Computed values

We ran GGA-PBEsol on Hf3WAl2 [P-3m1, no. 164] and found that its density of states within about 0.2 eV of the Fermi level is 0.274 states/eV per atom, its shear modulus (Hill average) is 66.75 GPa, its Young's modulus (Hill average) is 173.9 GPa, its elastic constant C11 is 264.5 GPa, its elastic constant C12 is 109.4 GPa and its elastic constant C13 is 73.57 GPa. When LaAuSTe [R-3m, no. 166] is calculated with rVV10+SOC, the density of states within about 0.2 eV of the Fermi level is 0.028 states/eV per atom. We ran HSE on ZrSnS3Te [P3m1, no. 156] and found that its density of states within about 0.2 eV of the Fermi level is 0.104 states/eV per atom. When Hf3NbN3 [R3m] is calculated with r²SCAN, the density of states within about 0.2 eV of the Fermi level is 0.375 states/eV per atom. We ran GGA-PBEsol on GaSi5 [P-3m1, no. 164] and found that its density of states within about 0.2 eV of the Fermi level is 0.444 states/eV per atom, its Drude plasma energy (mean over directions) is 13.44 eV, its Drude plasma energy (in the basal plane) is 14.04 eV, its Drude plasma energy (along c) is 12.15 eV, its resistivity times mean free path, ρλ (mean over directions) is 4.362 10⁻¹⁶ Ω m² and its resistivity times mean free path, ρλ (in the basal plane) is 4.044 10⁻¹⁶ Ω m². When K2CdSnBi2 [P3m1, no. 156] (on the lattice of K2PbSnBi2) is calculated with HISS, the density of states within about 0.2 eV of the Fermi level is 0.103 states/eV per atom. When NiCu3 [Cmmm] is calculated with r²SCAN, the density of states within about 0.2 eV of the Fermi level is 0.516 states/eV per atom, the mean Fermi velocity is 4.810 10⁵ m/s, the Drude plasma energy (mean over directions) is 6.104 eV and the resistivity times mean free path, ρλ (mean over directions) is 8.006 10⁻¹⁶ Ω m². We ran r²SCAN on Sc3N2 [P-3m1] and found that its density of states within about 0.2 eV of the Fermi level is 0.321 states/eV per atom. We ran r²SCAN on TiNi3Zn2 [P4/mmm, no. 123] and found that its density of states within about 0.2 eV of the Fermi level is 0.611 states/eV per atom, its Drude plasma energy (mean over directions) is 4.672 eV, its Drude plasma energy (in the basal plane) is 4.550 eV, its Drude plasma energy (along c) is 4.907 eV, its resistivity times mean free path, ρλ (mean over directions) is 11.03 10⁻¹⁶ Ω m² and its resistivity times mean free path, ρλ (in the basal plane) is 10.34 10⁻¹⁶ Ω m². When CaIrSn [P4/nmm, no. 129] (at 1.5 GPa) is calculated with r2SCAN+SOC, the density of states within about 0.2 eV of the Fermi level is 0.473 states/eV per atom. We ran rev-vdW-DF2 on NbRuSi [P-6m2, no. 187] (+3% biaxial strain in the (10-10) plane) and found that its density of states within about 0.2 eV of the Fermi level is 0.596 states/eV per atom, its mean Fermi velocity is 4.762 10⁵ m/s, its energy relative to the unstrained cell is 28.24 meV/atom and its mean in-plane stress, positive in tension is 9.282 GPa. We ran BEEF-vdW on LiZrCu4 [F-43m, no. 216] and found that its density of states within about 0.2 eV of the Fermi level is 0.594 states/eV per atom. We ran HSE on Ti2Te [P63/mmc, no. 194] and found that its density of states within about 0.2 eV of the Fermi level is 0.483 states/eV per atom. When Pd2In [Fd-3m, no. 227] (on the lattice of Ni2In) is calculated with r²SCAN, the density of states within about 0.2 eV of the Fermi level is 0.564 states/eV per atom. We ran GGA-PBEsol on VCo2 [Immm, no. 71] and found that its density of states within about 0.2 eV of the Fermi level is 1.405 states/eV per atom, its mean Fermi velocity is 2.420 10⁵ m/s, its spin polarisation near the Fermi level is -36.42 %, its shear modulus (Hill average) is 94.78 GPa, its Young's modulus (Hill average) is 251.3 GPa and its largest spin moment on one atom is 0.808 μB. When Zr4N3 [Cmmm, no. 65] is calculated with r²SCAN, the density of states within about 0.2 eV of the Fermi level is 0.374 states/eV per atom. When SrNiGaGe2 [I4mm, no. 107] (on the lattice of SrNiSnGe2) is calculated with HSE, the density of states within about 0.2 eV of the Fermi level is 0.272 states/eV per atom. We ran HISS on ScAuCo4 [F-43m, no. 216] and found that its density of states within about 0.2 eV of the Fermi level is 0.210 states/eV per atom, its spin polarisation near the Fermi level is -1.67 % and its largest spin moment on one atom is 2.010 μB. We ran WC on MgZnAl [Imma, no. 74] and found that its density of states within about 0.2 eV of the Fermi level is 0.376 states/eV per atom. When BaLaSc2O6 [Fm-3m, no. 225] is calculated with r²SCAN, the density of states within about 0.2 eV of the Fermi level is 0.761 states/eV per atom. When CGeSi4 [Cm] is calculated with GGA-PBEsol, the density of states within about 0.2 eV of the Fermi level is 0.081 states/eV per atom, the shear modulus (Hill average) is 71.57 GPa, the Young's modulus (Hill average) is 176.8 GPa, the Poisson's ratio (Hill average) is 0.235, the Vickers hardness (empirical estimate) is 10.81 GPa and the longitudinal speed of sound in a polycrystal is 7.944 km/s. When AgZrZnSn [Pmmm, no. 47] (on the lattice of MgZrZnSn) is calculated with r2SCAN+D3(BJ)-ATM, the density of states within about 0.2 eV of the Fermi level is 0.335 states/eV per atom and the mean Fermi velocity is 6.609 10⁵ m/s. We ran r²SCAN on HfZrCoNi [Amm2, no. 38] (-2% biaxial strain in the (001) plane) and found that its density of states within about 0.2 eV of the Fermi level is 0.737 states/eV per atom, its mean Fermi velocity is 3.093 10⁵ m/s, its energy relative to the unstrained cell is 7.159 meV/atom and its mean in-plane stress, positive in tension is -4.012 GPa. We ran GGA-PBEsol on Y2MgAl [P4/mmm, no. 123] (on the lattice of Y2ZnAl) and found that its density of states within about 0.2 eV of the Fermi level is 0.703 states/eV per atom, its mean Fermi velocity is 2.807 10⁵ m/s, its Drude plasma energy (mean over directions) is 2.913 eV, its Drude plasma energy (in the basal plane) is 2.769 eV, its Drude plasma energy (along c) is 3.181 eV and its resistivity times mean free path, ρλ (mean over directions) is 19.98 10⁻¹⁶ Ω m². We ran rev-vdW-DF2 on CaPtGe [P63/mmc, no. 194] and found that its density of states within about 0.2 eV of the Fermi level is 0.548 states/eV per atom. We ran LDA (VWN) on TaNb2Au6 [R-3m, no. 166] (at 8 GPa) and found that its density of states within about 0.2 eV of the Fermi level is 0.288 states/eV per atom. When Hf4CoSi [I422] (on the lattice of Ta4CoSi) is calculated with WC, the density of states within about 0.2 eV of the Fermi level is 0.837 states/eV per atom. We ran GGA-PBEsol on Ti6PdPb [Pm-3] (remark: doubtful: the average over energy may be far from the value at the Fermi level itself, and can even change the other way) and found that its density of states within about 0.2 eV of the Fermi level is 1.054 states/eV per atom. We ran HSE on Ti3Ir2ZnGaAl2 [Amm2, no. 38] and found that its density of states within about 0.2 eV of the Fermi level is 0.576 states/eV per atom. When anti-CdI2-type Ti2O [P-3m1] (+4.5% shear strain between [11-20] and [1-100]) is calculated with r²SCAN, the density of states within about 0.2 eV of the Fermi level is 0.326 states/eV per atom, the mean Fermi velocity is 4.088 10⁵ m/s, the energy relative to the unstrained cell is 10.05 meV/atom and the shear stress is 5.856 GPa. We ran DFT-LDA on Zr3SiSe [Cmcm, no. 63] (+2.4% biaxial strain in the (001) plane, other dimensions held) and found that its density of states within about 0.2 eV of the Fermi level is 0.715 states/eV per atom. When CaNi3ZnAl [P2/m] is calculated with PBEsol+SOC, the density of states within about 0.2 eV of the Fermi level is 0.563 states/eV per atom.